Calculated properties

| crystal | system | functional | remark | result |
|---|---|---|---|---|
| vacuum-separated ZrO2 (110) slab containing 8 cation layers and constructed from the monoclinic structure (space group P21/c) | 3 NH3(ads) per side per cell, cell area 39 Å² | r2SCAN+rVV10 | not checked against measurements; some molecules are loosely bound and turn easily; sensitive to the arrangement of H | abs(E_vac(top face) − E_vac(bottom face)) 0.00 eV; ionisation energy change ΔIE from the bare film (bulk band-edge reference, two-face average) -0.53 eV |
| vacuum-separated HfO2 (001) slab containing 6 cation layers and constructed from the monoclinic structure (space group P21/c) | 2 HCl(ads) per side per cell, cell area 26 Å² | r2SCAN on r2SCAN+rVV10 geometries | not checked against measurements; sensitive to the arrangement of H | abs(E_vac(top face) − E_vac(bottom face)) 0.00 eV |
| vacuum-separated Hf0.5Zr0.5O2 (001) slab containing 2 cation layers and constructed from the monoclinic structure (space group P21/c) | interleaved Hf and Zr planes, top and bottom surfaces each with 2 H2O adsorbed per 27 Å² cell | PBEsol on r2SCAN+rVV10 geometries | not checked against measurements; sensitive to the arrangement of H | abs(E_vac(top face) − E_vac(bottom face)) 0.22 eV |